HISS gives an In dangling bond (backed by two P and one O) with Si in place of the In near the interface of Al2O3 on In-terminated InP(001) (0.4 Å into the InP from interface 1, its upper cation-terminated (001) face against Al2O3) (remark: one site in one model; one charge is only metastable; a nearby site is lower; a lower state of another sort isn't counted; the same calculation in HSE06 missed its lab check) a Fermi level position above the InP VBM where the stable charge state changes between 0 and -1 of 3.07 eV.